Simulation summary

## Au8Zn2Al3 (Cmmm)
r2SCAN meta-GGA results
zinc electric field gradient (Vzz): 3.31 ×10²¹ V/m²
electric field gradient asymmetry η at the zinc nucleus: 0.36
Zn quadrupolar coupling magnitude: 9.77 MHz
highest zero-field quadrupole resonance frequency of the Zn nuclei: 2.86 MHz

## Cu-In compound CuIn2 (Fm-3m, #225)
r2SCAN meta-GGA results
unscreened plasma frequency: 8.61 eV
rms band velocity at the Fermi level: 13.6 ×10⁵ m/s
electrical resistivity times electron MFP: 9.17 ×10⁻¹⁶ Ω m²

## V-W-Mo compound V6WMo2 (Fmmm, #69)
r2SCAN meta-GGA results
elastic stiffness constant C11: 372 GPa
elastic stiffness constant C12: 148 GPa
elastic stiffness constant C13: 162 GPa
elastic stiffness constant C22: 336 GPa
elastic stiffness constant C23: 191 GPa
elastic stiffness constant C33: 314 GPa

## Sn2Nb2O7 (C2/m)
r2SCAN meta-GGA results
tin electric field gradient (Vzz): -20.4 ×10²¹ V/m²
electric field gradient asymmetry η at the tin nucleus: 0.18
niobium electric field gradient (Vzz): -5.65 ×10²¹ V/m²
electric field gradient asymmetry η at the niobium nucleus: 0.78
Nb quadrupolar coupling magnitude: 43.7 MHz
highest zero-field quadrupole resonance frequency of the Nb nuclei: 6.91 MHz